## Sr3SiCl2 (Immm)
LDA results
volume per atom: 28.4 Å^3/atom